With HSE06, we obtain for a Ga atom (bonded to 3 O at 1.79 to 1.83 Å and 1 F at 1.93 Å; bonded to the added F; 0.6 Å into the amorphous InGaZnO4 from the interface) at an O vacancy with added 2 F (charge 0; 2.4 Å into the amorphous Al2O3 from the interface) in a stack of amorphous Al$_2$O$_3$/amorphous InGaZnO$_4$ heterostructure (remark: one small model of the interface) an IAO partial charge on Ga in the ground state of 1.16 e.
Calculations on a Ga atom (bonded to 1 O at 1.87 Å and 3 N at 1.92 to 2.07 Å; 2.8 Å from the defect's centre; 1.6 Å into the GaN from the interface) at an N vacancy with added 2 H (charge 0; spin moment 1 μB; 0.3 Å into the amorphous SiO2 from the interface) in a stack of SiO$_2$ on (1$\bar{1}$00)-oriented GaN with HSE06 (remark: one small model of the interface; atoms move off their sites; a lower structure may be missing) yield an IAO partial charge on Ga in the ground state of 0.94 e.
Calculations on a Ga atom (bonded to 1 S at 2.28 Å and 3 As at 2.49 to 2.54 Å; bonded to the added S; 2.5 Å into the In0.5Ga0.5As from the interface) at an As dangling bond (backed by one As, one Ga and one In) with S in place of the As (charge -2; 1.0 Å into the In0.5Ga0.5As from the interface) in a stack of Al2O3 on As-terminated In0.5Ga0.5As(001) with HSE06 (remark: one small model of the interface; the alloy is an ordered stand-in; includes a wider rearrangement of the stack) yield an IAO partial charge on Ga in the ground state of 0.17 e.
With HSE06, we obtain for a Ga atom (bonded to 3 N at 1.96 to 2.00 Å; 1.9 Å from the defect's centre; 0.9 Å into the Al0.25Ga0.75N from the interface at the N face (000-1) of GaN) at an N vacancy (charge 0; spin moment 1 μB; 1.6 Å into the Al0.25Ga0.75N from the interface at the N face (000-1) of GaN) in a stack of pseudomorphic Al0.25Ga0.75N on GaN(0001) (remark: one small model of the interface; the alloy is an ordered stand-in) an IAO partial charge on Ga in the ground state of 0.60 e.
Calculations on a Ga atom (bonded to 3 N at 1.87 to 1.89 Å and 1 H at 1.95 Å; bonded to the added H; 3.4 Å into the GaN from the interface at the N face (000-1) of GaN) at interstitial H (charge +1; 5.4 Å into the GaN from the interface at the N face (000-1) of GaN) in a stack of Al$_2$SiO$_5$ on (0001)-oriented GaN with HSE06 (remark: one small model of the interface) yield an IAO partial charge on Ga in the ground state of 0.86 e.
Calculations on a Ga atom (bonded to 1 H at 1.76 Å and 4 N at 2.00 to 2.01 Å; bonded to the added H; 4.0 Å into the GaN from the interface at the N face (000-1) of GaN) at interstitial H (charge -1; 4.6 Å into the GaN from the interface at the N face (000-1) of GaN) in a stack of Si$_3$N$_4$ on polar-face GaN with HSE06 (remark: one small model of the interface) yield an IAO partial charge on Ga in the ground state of 0.81 e.